r2SCAN+D3(BJ) predicts that a two-dimensional crystal of SnO2 [P6_3mc, No. 186] (2L) (remark: doubtful) has an electron affinity of 5.74 eV. Experiment gives SnO2 (P42/mnm) an electron affinity of 4.8 eV.

RPBE predicts that TiMo2IrO8 [P2/m, No. 10] has a net moment of 0.00 μB per atom.